DFT results

Q: What does r2SCAN+rVV10 with HSE06 band edges give for R-3c AlF3(0001) with a P63/mmc MoTe2(0001) overlayer?
A: The valence offset (film less substrate) is 9.12 eV and the conduction offset (film less substrate) is -0.42 eV.

Task: estimate the r2SCAN+rVV10 with HSE06 band edges result for P4/nmm BiOBr(001) with a P-1 CaGe2O5(010) overlayer.
Answer: valence offset (film less substrate) -1.56 eV

Q: What does r2SCAN+rVV10 with HSE06 band edges give for I-42d ZnSnAs2(100) on P-4m2 AlGaAs2(001) [zincblende (100)], fit 4 (remark: not checked against measurements)?
A: The valence offset (film less substrate) is 0.38 eV and the conduction offset (film less substrate) is -0.73 eV.

Q: What does r2SCAN+rVV10 with HSE06 band edges give for C2/c MgGeO3(110) with a P42/nmc ZrO2(001) overlayer?
A: The valence offset (film less substrate) is -0.56 eV and the conduction offset (film less substrate) is 0.55 eV.

Task: estimate the r2SCAN+rVV10 with HSE06 band edges result for Fm-3m Li2O(111) with a R-3m AgInO2(11-20) overlayer.
Answer: valence offset (film less substrate) 0.68 eV and conduction offset (film less substrate) -4.37 eV

Task: estimate the r2SCAN+rVV10 result for P-4m2 InGaSb2(001) [zincblende (100)] with a F-43m AgI(100) overlayer, fit 4 (remark: not checked against measurements).
Answer: valence offset (film less substrate) -0.57 eV and conduction offset (film less substrate) 1.12 eV

Task: estimate the r2SCAN+rVV10 with HSE06 band edges result for P4/nmm SrHCl(001) with a P-3m1 La2O2Se(01-11) overlayer.
Answer: valence offset (film less substrate) 1.15 eV and conduction offset (film less substrate) -0.63 eV

Task: estimate the r2SCAN+rVV10 with HSE06 band edges result for R-3m Al4C3(0001) on R3m InSe(0001).
Answer: valence offset (film less substrate) 0.24 eV and conduction offset (film less substrate) 1.26 eV

Task: estimate the r2SCAN+rVV10 with HSE06 band edges result for Pnma Cs2S(001) with a P-3m1 La2O2Se(01-11) overlayer.
Answer: valence offset (film less substrate) -0.38 eV and conduction offset (film less substrate) -0.34 eV

Task: estimate the r2SCAN+rVV10 with HSE06 band edges result for Fm-3m GeTe(100) on Pnnm OsSb2(101).
Answer: valence offset (film less substrate) 0.22 eV and conduction offset (film less substrate) -0.38 eV

Q: What does r2SCAN+rVV10 with HSE06 band edges give for Cmc21 SrBi2Ta2O9(100) with an I-42d ZnGeP2(100) overlayer?
A: The valence offset (film less substrate) is 2.82 eV and the conduction offset (film less substrate) is 0.95 eV.

Q: What does r2SCAN+rVV10 with HSE06 band edges give for Pnma Sn2S3(001) with a Pmn21 Te2SO7(110) overlayer?
A: The valence offset (film less substrate) is -2.58 eV and the conduction offset (film less substrate) is 1.02 eV.

Task: estimate the r2SCAN+rVV10 with HSE06 band edges result for R-3m Ca2PI(10-14) with an I-43m Ca4Al6O13(100) overlayer.
Answer: valence offset (film less substrate) -3.94 eV and conduction offset (film less substrate) -0.67 eV

Task: estimate the r2SCAN+rVV10 with HSE06 band edges result for Fm-3m ScN(100) with an I-42m Zr3GeO8(001) overlayer.
Answer: valence offset (film less substrate) -2.91 eV and conduction offset (film less substrate) 1.88 eV

Q: What does r2SCAN+rVV10 with HSE06 band edges give for F-43m BP(110) with a F-43m LiZnP(110) overlayer?
A: The valence offset (film less substrate) is -0.04 eV and the conduction offset (film less substrate) is -0.14 eV.

Q: What does r2SCAN+rVV10 with dielectric-dependent hybrid r2SCAN band edges give for I-42d CdGeAs2(110) on I-42d ZnSnAs2(110) (remark: not checked against measurements)?
A: The valence offset (film less substrate) is -0.05 eV and the conduction offset (film less substrate) is -0.22 eV.

Q: What does r2SCAN+rVV10 with HSE06 band edges give for Amm2 BaTiO3(010) on Pnma LaFeO3(100)?
A: The valence offset (film less substrate) is -0.78 eV and the conduction offset (film less substrate) is -0.92 eV.

Q: What does r2SCAN+rVV10 with HSE06 band edges give for R-3m CuGaO2(01-12) with a Pnma SrHfO3(010) overlayer?
A: The valence offset (film less substrate) is -2.34 eV and the conduction offset (film less substrate) is 0.96 eV.

Task: estimate the r2SCAN+rVV10 result for I-42d AgInTe2(001) with a P-4m2 HgCdTe2(001) [zincblende (100)] overlayer (remark: not checked against measurements).
Answer: valence offset (film less substrate) -0.21 eV and conduction offset (film less substrate) -0.54 eV

Q: What does r2SCAN+rVV10 with HSE06 band edges give for Fm-3m LiCl(100) with a Fm-3m BaS(100) overlayer?
A: The valence offset (film less substrate) is 2.11 eV and the conduction offset (film less substrate) is -2.71 eV.

Q: What does r2SCAN+rVV10 with HSE06 band edges give for Fm-3m YN(100) with a P4/nmm SnO(001) overlayer?
A: The valence offset (film less substrate) is -0.02 eV and the conduction offset (film less substrate) is -0.84 eV.

Q: What does r2SCAN+rVV10 with HSE06 band edges give for P63/mmc BN(0001) with a P63/mmc MgMoN2(0001) overlayer?
A: The valence offset (film less substrate) is 4.94 eV and the conduction offset (film less substrate) is 0.71 eV.

Q: What does r2SCAN+rVV10 give for I-42d CdSnP2(101) with an I-42d CdSiAs2(101) overlayer (remark: not checked against measurements)?
A: The valence offset (film less substrate) is 0.16 eV and the conduction offset (film less substrate) is 0.44 eV.

Q: What does r2SCAN+rVV10 with HSE06 band edges give for Fm-3m ZrO2(111) with a P63/mmc MoTe2(0001) overlayer?
A: The valence offset (film less substrate) is 2.21 eV and the conduction offset (film less substrate) is -1.58 eV.